Calculated properties

* CsCd4P2As [P4/mmm]: SG4 bulk elastic modulus 32 GPa